Computed values

[r²SCAN] Ca₂N (112̄0) (space group R3̄m, #166), film thickness 3.6 Å: mean distance to the nearest neighbour = 2.200 Å, distance between the film's outermost nuclei = 1.890 Å, shortest distance between two atoms = 2.200 Å
[r²SCAN] ordered Sn₀.₁Ge₀.₇Si₀.₂ (space group Cm, #8), neutral Sn monovacancy, vs. pure elements, 40 atoms/cell: formation energy = 2.21 eV
[r²SCAN] ThAg₂ (112̄0) (space group P6/mmm, #191), film thickness 12.0 Å: surface energy = 1.38 J/m2
[SCAN] ScGaIn₂O₆ (space group R3, #146): hole mass (harmonic mean over directions) = 2.027 m_e
[r²SCAN] LiCaP (space group P31m, #157): lattice constant a = 6.984 Å, lattice constant c = 4.139 Å
[PBEsol] HfTiO4 (space group P2/c): density = 6.333 g/cm³, mean distance to the nearest neighbour = 1.949 Å, lattice constant a = 5.480 Å, lattice constant b = 5.493 Å, lattice constant c = 5.739 Å, β of the conventional cell = 118.2 ° [expt.: HfTiO4 (Pbcn): density 7.21 g/cm³]
[PBEsol] alpha-PbO2-type GeO₂ (001), film thickness 7.2 Å: mean distance to the nearest neighbour = 1.790 Å, distance between the film's outermost nuclei = 6.730 Å, shortest distance between two atoms = 1.753 Å
[r2SCAN+rVV10] TiCrC2 (space group R-3m), (11-20) surface, 5.9 Å film: work function = 4.03 eV